With DFT (PBEsol), we obtain for a (010)-oriented RbAgH2Br4 surface (#23) (film thickness 4.0 Å) an EA of 2.5 eV.
Calculations on a (110)-oriented CsCl-type cesium hydride surface (film thickness 10.5 Å) with r2SCAN meta-GGA (remark: doubtful: the cell, or its vacuum, may be too small for this result) yield an EA of 0.4 eV.
With r2SCAN meta-GGA, we obtain for a (11-20)-oriented ordered InP0.75Sb0.25 surface (#160) (film thickness 10.7 Å) an EA of 4.0 eV.
Calculations on a (110)-oriented CuBi3O6 surface (#10) (film thickness 12.6 Å) with r2SCAN meta-GGA yield an EA of 4.8 eV.
With DFT (PBEsol), we obtain for the (100) surface of CdSnZn2Te4 (I-4) (16.3 Å film) an EA of 4.3 eV.
With HSEsol, we obtain for the (001) surface of TaTi2O6 (P42/mnm) (8.9 Å film) (remark: doubtful: this k-mesh is coarse for a metal) an EA of 3.2 eV.
With HSEsol, we obtain for a sheet of AsSeCl (P21/m) (1 layer) an EA of 4.7 eV.
With HSE03, we obtain for a (110)-oriented Mg2ZnN2 surface (#139) (film thickness 11.1 Å) an EA of 3.1 eV.
With BEEF-vdW, we obtain for a (11-20)-oriented Sb4Te3 surface (#166) (film thickness 8.6 Å) an EA of 4.5 eV.
With HSEsol, we obtain for the (001) surface of ZnGeO3 (Pnma) (5.0 Å film) an EA of 4.4 eV.
Calculations on the (100) surface of CaAl2Se4 (I422) (11.2 Å film) with WC yield an EA of 3.4 eV.
Calculations on a sheet of SnBr2 (P-3m1) (2 layers) with DFT-LDA yield an EA of 4.7 eV.
Calculations on the (001) surface of VGe2O6 (C2/c) (5.2 Å film) with HSE12s (remark: doubtful: this k-mesh is coarse for a metal) yield an EA of 5.3 eV.
Calculations on a (110)-oriented ScCuSSe surface (#12) (film thickness 10.7 Å) with DFT-LDA yield an EA of 4.3 eV.
With HSE06 hybrid DFT, we obtain for a (11-20)-oriented InAl2P2Sb surface (#156) (film thickness 4.1 Å) an EA of 3.5 eV.
With DFT (PBEsol), we obtain for a (110)-oriented InGeI3 surface (#63) (film thickness 8.3 Å) an EA of 3.7 eV.
Calculations on a (100)-oriented CdSnWO6 surface (#102) (film thickness 7.3 Å) with r2SCAN meta-GGA yield an EA of 5.2 eV.
With HSE06 hybrid DFT, we obtain for a (010)-oriented AuAlS2 surface (#13) (film thickness 10.6 Å) an EA of 3.3 eV.
Calculations on a slab cut parallel to the (010) plane of SrNiF4 (~7 Å thick, indexed on the ordered crystal's axes, outermost F replaced by Br) with HSE06 hybrid DFT yield an EA of 3.8 eV.
Calculations on a (100)-oriented Mg3S2Se surface (#71) (film thickness 5.6 Å) with r2SCAN meta-GGA yield an EA of 3.7 eV.
With SOGGA, we obtain for a (11-20)-oriented wurtzite indium bismuthide surface (film thickness 9.5 Å) an EA of 3.8 eV.
Calculations on a (11-20)-oriented Ga3BN2P2 surface (#156) (film thickness 5.0 Å) with r²SCAN+SOC yield an EA of 4.2 eV.
Calculations on a (100)-oriented Pb2SnSe3 surface (#65) (film thickness 9.1 Å) with r²SCAN+rVV10 yield an EA of 3.7 eV.
Calculations on a (100)-oriented Na2MgSnSe4 surface (#82) (film thickness 10.3 Å) with HISS yield an EA of 3.8 eV.